- H2O adsorbed on hydroxylated monoclinic ZrO2(-111) with 4.5 × 10¹⁴ bridging OH per cm², adsorbed without dissociation, 0.75/nm²: r2SCAN+rVV10 (remark: a bond of the surface opens) minimum O-Zr distance between adsorbate O and surface Zr 2.26 angstrom, shortest O-H···O hydrogen bond length, from the adsorbate's H to the acceptor 1.48 angstrom, maximum change in O–H bond length upon adsorption 0.080 angstrom
- amorphous In-Ga-Zn-O (In:Ga:Zn = 3:1:2), O atom (bonded to 2 In and 1 Zn at 1.98 to 2.21 Å), defect-free quenched configuration #1: HSE06 on r2SCAN geometries (remark: such values missed their lab check; a learned potential made the glass) ¹⁷O quadrupolar coupling constant C_Q 3.95 MHz
- TiN(111), with a full layer of NH in the places of the next N, Hf atom (in Cl3Hf; bonded to 3 Cl, and to 3 N of the surface) of the adsorbed product of the step N-H* + HfCl4 → N-HfCl3* + HCl, coverage 1.08 per nm²: RPBE ΔSCF on r2SCAN+rVV10 geometries (remark: not checked against measurements; an idealized termination; the product may have lower forms; less sure for a transition metal in a compound) Hf 4f7/2 binding energy shift relative to Hf bonded to 4 Cl in gas-phase HfCl4, with the work function of the adsorbate-free surface added -5.58 eV
- α-cristobalite SiO2 (101) with silanol number α_OH = 4.9 nm⁻² (single silanols), C atom (in C8H14HfNO; bonded to 3 H and O) of the adsorbed product of the step O-Hf(C5H5)(NMe2)2* + MeOH → O-Hf(C5H5)(NMe2)(OMe)* + HNMe2 (earlier: HfCp(NMe2)3 binds at O-H and loses NMe2 as HNMe2), coverage = 0.61/nm2: PBEsol ΔSCF on r2SCAN+rVV10 geometries (remark: its lab check passed, but had no case like this; the product may have lower forms) C 1s XPS binding energy referred to the vacuum level of the surface before adsorption and calibrated to a single measured peak 291.90 eV
- the gas-phase ion-pair formation e⁻ + Ru(OMe)2 → Ru(OMe)⁺ + OCH3⁻ + e⁻: PBE0-D3(BJ)//ωB97X-D3(BJ) (remark: not checked against measurements) thermodynamic energy threshold E_thr at 0 K 9.23 eV
- clean Mo(110), ordered monolayer of the carboxylic acid C11H5F17O2 (R-COOH → RCOO* + ½ H2, R = 1H,1H,2H,2H-perfluorodecyl), 3.58 molecules per square nanometre, with 1 in the computational cell: rev-vdW-DF2 (remark: a carboxylate has bent over, and binds through its carbon too) tail gauche bond count 0 per cell, average number of bonds to the surface 8 per molecule, mean d(O_mol–Mo_surf) 2.22 angstrom, mean d(C_mol–Mo_surf) 2.48 angstrom
- amorphous Al2O3 with 7.2 OH/nm², reaction AsH3 → AsH2* + H* (with the H going to the surface's O), surface cell area 1.11 nm², p = 10 Pa: transition-state theory on HSE06-D3(BJ)//r2SCAN+rVV10 (remark: r2SCAN+rVV10 missed its lab check on sticking probabilities; a lower path may exist; one patch of a glass that a learned potential made; the product can fall back, so it assumes a further step that takes 1 s; the slab has a lower form) log10(r_net / s⁻¹) per site at 150 °C, competing reactions neglected -11.3, log10(r_net / s⁻¹) per site at 250 °C, competing reactions neglected -11.2, log10(r_net / s⁻¹) per site at 350 °C, competing reactions neglected -11.2, log10(r_net / s⁻¹) per site at 450 °C, competing reactions neglected -11.1
- amorphous InZnO_x (In/Zn = 1/3), O atom (bonded to 4 Zn at 1.87 to 2.40 Å), defect-free quenched configuration #4: LAK on r2SCAN geometries (remark: such values missed their lab check; a learned potential made the glass; the sign means little, as η is near 1) ¹⁷O quadrupolar coupling constant C_Q -2.51 MHz
- wz-GaN:Ca,Ti with 16.7% Ca and 16.7% Ti as percentages of all cation sites, fully relaxed Ga32Ca8Ti8N48 supercell, one special quasi-random structure: LDA (remark: not checked against measurements) unit-cell parameter a 3.270 angstrom, c-axis length 5.195 angstrom
- Pd2Nb (Immm, orthorhombic), relaxed using the r2SCAN functional, a the shortest axis and c the longest: PBEsol Sharvin conductance per unit area through the (111) plane 1.02 ×10¹⁵ S/m²
- IrSi (Pnma), randomly placed Si vacancies, 3.0 per 100 lattice sites, or 6% of the Si sites: r2SCAN on PBEsol geometries (remark: a cell changed shape, which a film might not allow) N(E_F) 0.22 states/(eV atom)
- Al(N(CH3)2)F bound to the mixed Al–Ni termination of NiAl(110): rev-vdW-DF2 net adsorbate charge (Bader partitioning of the electron density) 0.23 e, ΔWF on adsorption, 0.94 nm² per adsorbate -0.26 eV, upper end of the adsorbate's harmonic vibrational spectrum 2981 cm^-1
- the gas-phase ion-pair formation e⁻ + HfI(NMe2)2 → HfI(NMe2)⁺ + NMe2⁻ + e⁻: PBE0-D3(BJ)//ωB97X-D3(BJ) (remark: not checked against measurements) thermodynamic energy threshold E_thr at 0 K 9.90 eV
- vapor-phase conversion of Co(CO)3 and N2O to CoO(CO)3 and N2 via oxygen transfer: ωB97X-D3(BJ) (remark: spin-contaminated) transition-state entropy at 298 K and 1 bar (relative to the separated reactants, doublet path, step 2 of 2) -127.2 J/(mol K), zero-point contribution to the transition-state enthalpy (relative to the separated reactants, doublet path, step 2 of 2) -5.0 kJ/mol
- solid C8H18Br4Si2 (SMILES CC(C)(C)[Si](Br)(Br)[Si](Br)(Br)C(C)(C)C), molecular solid crystallizing in P-1, primitive cell containing 1 formula unit: PBE0-D4//rev-vdW-DF2 (remark: the same calculation in rev-vdW-DF2 missed its lab check on differences between like compounds; melting and decomposition are ignored; a very soft mode may overstate the entropy and pressure) common logarithm of the equilibrium vapor pressure in Pa at 25 °C 0.2, common logarithm of the equilibrium vapor pressure in Pa at 75 °C 2.5, common logarithm of the equilibrium vapor pressure in Pa at 125 °C 4.1, common logarithm of the equilibrium vapor pressure in Pa at 175 °C 5.4, sublimation temperature at 1 Torr vapor pressure 340 K
- alpha-Ga2O3 (R-3c): r2SCAN interatomic separation r(O-Ga) for the 2 Ga atoms closest to O 1.93 angstrom, longitudinal force constant Φ_L(O–Ga) for the 2 Ga atoms nearest to O 6.8 eV/Å², d(O–Ga) for the 3rd–4th nearest Ga atoms 2.07 angstrom, O–Ga stretching force constant for the 3rd to 4th nearest Ga atoms 1.5 eV/Å²
- amorphous In-Ga-Zn oxide (In:Ga:Zn = 4:2:3), O atom (bonded to 1 In and 2 Zn; 2.86 Å from the defect) at an O vacancy holding two H (charge 0; as two H on metals; the missing O was bonded to 3 In; nearest metals In at 2.0 Å, In at 2.2 Å, In at 2.3 Å, Ga at 3.0 Å and Zn at 3.1 Å): HSE06 on r2SCAN geometries (remark: such values missed their lab check; a learned potential made the glass) ¹⁷O quadrupolar coupling constant C_Q 4.61 MHz
- gaseous Mo(OAc)2, name: bis(acetato)molybdenum: B2GP-PLYP-D3(BJ)//ωB97X-D3(BJ) (remark: not checked against measurements; a ground state's spin is unsure) electron affinity (adiabatic) 0.27 eV, anion vertical electron detachment energy (VEDE) 2.30 eV
- amorphous In-Ga-Zn-O (In:Ga:Zn = 5:1:3), O atom (bonded to 4 In; 3.97 Å from the defect) at an O vacancy (charge +2; the missing O was bonded to 4 In; nearest metals In at 2.1 Å, In at 2.4 Å, In at 2.5 Å, In at 2.6 Å and Zn at 3.7 Å): r2SCAN (remark: such values missed their lab check; a learned potential made the glass; the sign means little, as η is near 1) ¹⁷O quadrupolar coupling constant C_Q -1.28 MHz, asymmetry parameter η of the electric field gradient tensor 0.95
- ZrO2, tetragonal, S.G. P42/nmc, cation sites 6.25% Y and 6.25% Nb, fully relaxed Zr28Y2Nb2O64 supercell, one special quasi-random structure: r2SCAN+rVV10 (remark: not checked against measurements) shortest lattice parameter of the pseudocubic cell 5.088 angstrom, pseudocubic lattice parameter b_pc, with a_pc ≤ b_pc ≤ c_pc 5.103 angstrom, long-axis lattice parameter of the pseudocubic cell 5.202 angstrom
- amorphous In-Ga-Zn-O (In:Ga:Zn = 1:3:2), O atom (neighbours Ga at 1.87 Å (which has 4 O), Ga at 1.91 Å (4 O), Zn at 2.04 Å (4 O)), quenched structure 2, no defects, broadening of 1 eV, energy axis shifted so the ZnO peak matches experiment: r2SCAN with half a core hole (remark: such values missed their lab check; a learned potential made the glass) rising-edge energy at 0.25 Mb in the O K-edge absorption spectrum 532.61 eV, absorption-weighted mean photon energy ⟨E⟩ at the O K edge from 528 to 548 eV 538.73 eV, photon energy of the 1st of 3 absorption maxima at the oxygen K edge 535.1 eV, O K-edge absorption peak energy (2nd of 3 peaks) 538.3 eV, O K-edge absorption peak energy (3rd of 3 peaks) 543.2 eV
- chlorine substituted for one titanium atom lying 4.2 Å beneath the aluminum-terminated (110) surface of gamma TiAl, planes indexed using the cell with four atoms: RPBE on rescaled rev-vdW-DF2 geometries (remark: the same calculation in rev-vdW-DF2 missed its lab check on pure metals) formation energy of substitutional Cl on the Ti site relative to HCl(g) − 1/2 H2(g) and Ti(s) 2.68 eV
- SiO2 on Si(110), O atom (bonded to 2 Si at 1.61 to 1.65 Å with an angle of 135°; 3.3 Å from the defect's centre; 0.5 Å into the amorphous SiO2 from the interface) at a Si dangling bond (backed by three Si, a centre of the Pb family) (charge 0; spin moment 1 μB; 1.0 Å into the Si from the interface) in a stack: HSE06 ΔSCF (remark: atoms' shifts narrowly missed their lab check; one small model of the interface; the mean of any spin-split line) O 1s binding energy shift relative to the average inside the defect-free amorphous SiO2 -1.00 eV
- diffusion of the Si self-interstitial in bulk B20 CoSi: RPBE (remark: the same calculation in r2SCAN missed its lab check; the defect's lowest form includes an antisite, and might come apart) activation barrier for migration 0.53 eV
- gaseous Mo(EtCp)(NO)⁻, quartet, anion of: (ethylcyclopentadienyl)(nitrosyl)molybdenum: ωB97X-D3(BJ) Hirshfeld charge on Mo 0.13 e, Hirshfeld charge of the ethylcyclopentadienyl group -0.49 e, Hirshfeld charge on the nitrosyl ligand -0.64 e, unpaired spin population on molybdenum from Hirshfeld analysis 2.85, Hirshfeld spin population on the ethylcyclopentadienyl ligand 0.35, Hirshfeld spin population on the nitrosyl ligand -0.19
- dissociation of adsorbed CNH2 into adsorbed CNH and adsorbed H on the Ru/Si-terminated (110) surface of CsCl-type RuSi: r2SCAN+rVV10//rev-vdW-DF2 (remark: the same calculation in rev-vdW-DF2 missed its lab check) forward activation barrier from the adsorbed reactant 1.39 eV
- single manganese adatom on a bare GaN(10-10) surface: HSE06+D3(BJ)//r2SCAN+rVV10 (remark: the same calculation in r2SCAN+rVV10 missed its lab check on metal adatoms) energy change on adsorbing an isolated atom on the surface (negative if bound) -2.239 eV
- the aqueous conversion of [BiCl3(H2O)3] (octahedral, singlet) to [BiCl3(H2O)2] (square pyramidal, singlet), balanced by liquid water: ωB97M-V/SMD//B3LYP-D4 with no outer waters (remark: not checked against measurements) standard Gibbs energy change (ΔG°, 25 °C) -11.0 kJ/mol
- an O vacancy near the interface of amorphous Al2O3 on bixbyite In2O3(001), 5.2 Å into the amorphous Al2O3 from interface 1, at a site bonded to 3 Al, Fermi level at the VBM of bixbyite In2O3, against O2 molecules: r2SCAN (remark: one site in one model; a nearby site is lower; a lower state of another sort isn't counted; not converged with the cell's size; a lower structure may be missing; not checked against measurements) defect formation energy in charge state +2 2.41 eV
- Si solute at the Σ9(114)[1-10] STGB in fcc Ir, substitutional at an Ir site 3.4 Å from the GB plane, one solute per 1.25 nm²: r2SCAN (remark: this method missed its lab check) E_seg relative to a substitutional site in bulk Ir (negative if bound) -0.54 eV
- clean Cu(111), ordered monolayer of the alkyne C12H5F17 (R-C≡CH → RCC* + ½ H2, R = 1H,1H,2H,2H-perfluorodecyl), 3.04 molecules per square nanometre, with 1 in the computational cell: optB88-vdW on rev-vdW-DF2 geometries (remark: this kind of calculation missed its lab check; such changes were mostly too negative; noisy by about 0.05 eV) ΔWF upon coating -0.38 eV
- polar orthorhombic (Pca2_1) Hf0.5Zr0.5O2, Gd on 12.5% of cation sites, Si on 6.25% of cation sites, compensating O vacancies on 3.12% of O sites, fully relaxed Hf13Zr13Gd4Si2O62 supercell, one special quasi-random structure: r2SCAN+rVV10 (remark: a more distorted form of the stress-free polar phase is lower) volume/cation 34.13 Å3, mean anion polar displacement (fluorite reference) 0.236 angstrom